Calculated properties

crystal, case, method, remark, result
OH-covered a-InGaZnO4 with 6.9 OH nm⁻², "reaction O-WCl4* + H2O → O-WCl3(OH)* + HCl (co-reactant's ligand exchange; following O-H* + WCl5 → O-WCl4* + HCl; the grafted W is bonded to one O and one OH of the surface), 1.16 nm² cell", HSE06-D3(BJ)//r2SCAN+rVV10, not checked against measurements; its electronic state is in doubt; one patch of a glass that a learned potential made; the reference surface relaxed to a lower form; the starting fragment isn't quite the equation's, adsorption energy before reaction (negative if bound) -0.96 eV
α-cristobalite SiO2(101) with 4.9 single silanols per nm², "etch step (*CH2)Si(CH3)3 + HF(g) → *CH3 + SiF(CH3)3(g) (HF breaking the last Si-C back bond), 1.63 nm² cell", RPBE//r2SCAN+rVV10, not checked against measurements, "adsorption energy before reaction (negative if bound) -0.44 eV; reaction energy (from the separated reactants to the separated products) -1.71 eV; reaction energy (from the separated reactants to the separated products, at the best site found) -1.73 eV; reaction energy (from the separated reactants to the adsorbed products, before desorption) -1.63 eV; desorption energy of the gaseous product -0.08 eV"
hydroxylated m-ZrO2(001) slab carrying 7.5 bridging OH groups per square nanometre, "reaction O-H* + WF6 → O-WF5* + HF (first ligand exchange), 1.07 nm² cell", r2SCAN+rVV10, not checked against measurements, "adsorption energy before reaction (negative if bound) -1.58 eV; reaction energy (from the separated reactants to the separated products) -1.30 eV; reaction energy (from the separated reactants to the adsorbed products, before desorption) -2.07 eV; desorption energy of the gaseous product 0.77 eV"
"Si(110), with one H on each top Si atom", "etch step (*Si)(*SiH)Si(OH)2 + H2O(g) → (*SiH)Si(OH)3 + *SiH (H2O breaking the Si-Si back bond; once the site has reacted with 1 H2O), 1.25 nm² cell", HSE06-D3(BJ)//r2SCAN+rVV10 with a CCSD(T) cluster correction, not checked against measurements, adsorption energy before reaction (negative if bound) -0.45 eV; reaction energy (from the separated reactants to the product) -1.53 eV
bare zinc-blende ZnS(110), "etch step *ZnF + HF(g) → *ZnF-F + H (on 1 S) (HF splitting its H-F bond; once the site has reacted with 1 HF), 1.22 nm² cell", r2SCAN+rVV10, not checked against measurements, adsorption energy before reaction (negative if bound) -1.31 eV; reaction energy (from the separated reactants to the product) -0.41 eV
clean anatase TiO2(101), "reaction Sn(NMe2)4 → Sn(NMe2)3* + NMe2* (dissociative adsorption), 1.16 nm² cell", rev-vdW-DF2//r2SCAN+rVV10, not checked against measurements, "adsorption energy before reaction (negative if bound) -2.06 eV; reaction energy (from the separated reactants to the product) -2.03 eV; reaction energy (from the separated reactants to the product, at the best site found) -2.45 eV"
clean TiN(100), "reaction ZrCp(NMe2)3 → Zr(C5H5)(NMe2)2* + NMe2* (dissociative adsorption), 1.16 nm² cell", rev-vdW-DF2//r2SCAN+rVV10, not checked against measurements; its electronic state is in doubt, "adsorption energy before reaction (negative if bound) -1.95 eV; reaction energy (from the separated reactants to the product) -2.38 eV; reaction energy (from the separated reactants to the product, at the best site found) -2.47 eV"
F-terminated Ge(110) (one F per surface Ge atom), "etch step (*Ge)(*GeF)GeF2 + H2O(g) → (*Ge)GeF2(OH) + *GeHF (H2O breaking the Ge-Ge chain bond; once the site has reacted with 1 F2), 1.36 nm² cell", rev-vdW-DF2//r2SCAN+rVV10, not checked against measurements, adsorption energy before reaction (negative if bound) -0.68 eV; reaction energy (from the separated reactants to the product) -0.31 eV
"hydroxylated bixbyite In2O3(111), with 3.4 bridging OH per nm²", "reaction O-GaEt2* + H2O → O-GaEt(OH)* + C2H6 (co-reactant's ligand exchange; following O-H* + GaEt3 → O-GaEt2* + C2H6; the grafted Ga is bonded to one O and one OH of the surface), 1.78 nm² cell", r2SCAN+rVV10, not checked against measurements, "adsorption energy before reaction (negative if bound) -1.16 eV; reaction energy (from the separated reactants to the separated products) -0.88 eV; reaction energy (from the separated reactants to the separated products, at the best site found) -1.19 eV; reaction energy (from the separated reactants to the adsorbed products, before desorption) -1.19 eV; desorption energy of the gaseous product 0.31 eV"
"hydroxyl-terminated β-Ga2O3(010), 5.8 terminal OH and 5.8 bridging OH per nm²", "reaction OH* + H2O2 → OOH* + H2O (surface group's replacement), 1.37 nm² cell", RPBE//r2SCAN+rVV10, not checked against measurements, "adsorption energy before reaction (negative if bound) -0.31 eV; reaction energy (from the separated reactants to the separated products) 0.49 eV; reaction energy (from the separated reactants to the separated products, at the best site found) 0.00 eV; reaction energy (from the separated reactants to the adsorbed products, before desorption) -0.07 eV; desorption energy of the gaseous product 0.56 eV"
clean InN(000-1)-(2×2) with In adatoms, "reaction Ga(C2H5)3(g) → Ga(C2H5)2* + C2H5* (dissociative adsorption; Ga(C2H5)2 goes to the N rest atom and C2H5 to the In adatom) at an adatom and the nearest rest atom (bare In and bare N), 1.30 nm² cell", rev-vdW-DF2//r2SCAN+rVV10, not checked against measurements, adsorption energy before reaction (negative if bound) -2.00 eV; reaction energy (from the separated reactants to the product) -2.99 eV
clean AlSb(110), "reaction Zn(C2H5)2(g) → ZnC2H5* + C2H5* (dissociative adsorption; ZnC2H5 goes to the Sb atom and C2H5 to the Al atom) at two bonded surface atoms (bare Al and bare Sb), 1.61 nm² cell", r2SCAN+rVV10, not checked against measurements, adsorption energy before reaction (negative if bound) -1.31 eV; reaction energy (from the separated reactants to the product) -1.62 eV
otherwise clean AlN(10-10), "reaction SiH2Cl2(g) + NH2* → NH(SiH2Cl)* + HCl(g) (exchange with a surface group; the two bonds swap partners) at a surface Al atom, a neighbouring N bears H, 1.23 nm² cell", HSE06-D3(BJ)//r2SCAN+rVV10, not checked against measurements; the reference surface relaxed to a lower form; the surface rearranged as it relaxed, adsorption energy before reaction (negative if bound) -3.51 eV; reaction energy (from the separated reactants to the separated products) -0.20 eV
clean GaN(11-20), "reaction B(C2H5)3(g) → B(C2H5)2* + C2H5* (dissociative adsorption; B(C2H5)2 goes to the N atom and C2H5 to the Ga atom) at two bonded surface atoms (bare Ga and bare N), 1.14 nm² cell", rev-vdW-DF2//r2SCAN+rVV10, not checked against measurements, adsorption energy before reaction (negative if bound) -1.57 eV; reaction energy (from the separated reactants to the product) -2.16 eV
β-Si3N4(0001) with 6.0 NH2 and 6.0 NH per nm², "reaction N-SiH2Me* + NH3 → N-SiHMe(NH2)* + H2 (co-reactant's ligand exchange; following N-H* + SiH3Me → N-SiH2Me* + H2; the grafted Si is bonded to one NH of the surface), 1.50 nm² cell", r2SCAN+rVV10, not checked against measurements, "adsorption energy before reaction (negative if bound) -0.32 eV; reaction energy (from the separated reactants to the separated products) -0.47 eV; reaction energy (from the separated reactants to the separated products, at the best site found) -0.55 eV; reaction energy (from the separated reactants to the adsorbed products, before desorption) -0.53 eV; desorption energy of the gaseous product 0.06 eV"
α-AlF3(01-12) at its sixfold site, "ligand transfer F* + AlH(CH3)2 → H* + AlF(CH3)2, which hands H to a top Al atom (originally bonded to 6 F), 1.92 nm² cell", RPBE//r2SCAN+rVV10, not checked against measurements, "adsorption energy before reaction (negative if bound) -1.51 eV; reaction energy (from the separated reactants to the separated products) -0.11 eV; reaction energy (from the separated reactants to the adsorbed products, before desorption) -1.75 eV; desorption energy of the gaseous product 1.64 eV"
clean Ge(001)-(2×1) surface, "reaction H2O(g) → OH* + H* (dissociative adsorption; OH goes to the Ge atom and H to the Sn atom) at the two atoms of one dimer (bare Ge and bare Sn), 2.56 nm² cell", r2SCAN+rVV10, not checked against measurements, adsorption energy before reaction (negative if bound) -0.68 eV; reaction energy (from the separated reactants to the product) -0.87 eV
otherwise clean InSb(110), "reaction AsH2C(CH3)3(g) + CH3* → AsHC(CH3)3* + CH4(g) (exchange with a surface group; the molecule's H atom bonds to the surface group's C atom, and the rest of the molecule stays on the surface) at a surface In atom, a neighbouring Sb bears H, 1.80 nm² cell", rev-vdW-DF2//r2SCAN+rVV10, not checked against measurements, "adsorption energy before reaction (negative if bound) -0.75 eV; reaction energy (from the separated reactants to the separated products) -1.00 eV; reaction energy (from the separated reactants to the adsorbed products, before desorption) -1.17 eV; desorption energy of the gaseous product 0.17 eV"
clean GaAs(110) surface, "etch step *GaF + F2(g) → *GaF-F + F (on 1 As), where F is shared with Ga (F2 splitting its F-F bond; once the site has reacted with 1 F2), 1.35 nm² cell", RPBE//r2SCAN+rVV10, not checked against measurements, adsorption energy before reaction (negative if bound) 0.03 eV; reaction energy (from the separated reactants to the product) -4.70 eV
"Si0.5Ge0.5(100)-(2×1), with one Cl on each dimer atom", "etch step (*Ge)(*Si)GeCl2 + HCl(g) → (*Ge)GeCl3 + *SiH (HCl breaking the Ge-Si back bond; once the site has reacted with 1 HCl), at the Ge that starts bonded to Cl at 2.17, Cl at 2.18, Si at 2.41 and Ge at 2.45 Å, whose 2.41 Å bond breaks, 1.22 nm² cell", HSE06-D3(BJ)//r2SCAN+rVV10 with a CCSD(T) cluster correction, not checked against measurements; includes the strain of a crowded layer; one random arrangement of the alloy, adsorption energy before reaction (negative if bound) -0.17 eV; reaction energy (from the separated reactants to the product) -0.26 eV
bare (001) surface of β-Mo2N, "etch step *Mo + *NH2 + HF(g) → *Mo-F + NH3(g) (HF turning NH2 into NH3; once the site has reacted with 2 HF), 1.44 nm² cell", rev-vdW-DF2//r2SCAN+rVV10, "not checked against measurements; its electronic state is in doubt; r2SCAN+rVV10's magnetism here may be an artefact; the surface is metastable, as it has a lower form", "adsorption energy before reaction (negative if bound) -0.78 eV; reaction energy (from the separated reactants to the separated products) 0.41 eV; reaction energy (from the separated reactants to the separated products, at the best site found) 0.08 eV; reaction energy (from the separated reactants to the adsorbed products, before desorption) -1.38 eV"
otherwise H-covered 2×1 surface of diamond(001), "reaction C2H2(g) → C2H2* (addition to dangling bonds; one C atom bonds to the bare site) at a bare C atom, a neighbouring C bears H, 1.01 nm² cell", ωB97M-V//r2SCAN+rVV10, not checked against measurements, adsorption energy before reaction (negative if bound) -0.24 eV; reaction energy (from the separated reactants to the product) -1.45 eV
bare a-Al2O3, "ligand transfer O* + CF4 → O-CF3* + F*, which hands F to a top Al atom (originally bonded to 3 O), 1.11 nm² cell", rev-vdW-DF2//r2SCAN+rVV10, not checked against measurements; one patch of a glass that a learned potential made, adsorption energy before reaction (negative if bound) -0.21 eV; reaction energy (from the separated reactants to the product) -2.26 eV
ZnF2(110), "ligand transfer F* + SiCl(CH3)3 → Cl* + SiF(CH3)3, which hands Cl to a top Zn atom (originally bonded to 5 F), 1.65 nm² cell", rev-vdW-DF2//r2SCAN+rVV10, not checked against measurements, "adsorption energy before reaction (negative if bound) -0.89 eV; reaction energy (from the separated reactants to the separated products) -0.45 eV; reaction energy (from the separated reactants to the adsorbed products, before desorption) -0.97 eV; desorption energy of the gaseous product 0.51 eV; reaction energy (from the separated reactants to the separated products, in the surface's lowest form found) -0.65 eV"